DFT results

| formula | space group | case | functional | surface energy σ [J/m2] |
|---|---|---|---|---|
| scheelite-type lead(II) tungstate | No. 88 | (001)-oriented surface, 11.9 Å film | DFT (PBEsol) | 0.29 |